DFT results

bixbyite In2O3, Br_i migration, charge state -1 by HSE06 (remark: In r2SCAN a form with the displaced host atom further from the guest, or the host further rearranged, lies up to 0.3 eV below the lowest compact form) => barrier to long-range migration in three dimensions 1.89 eV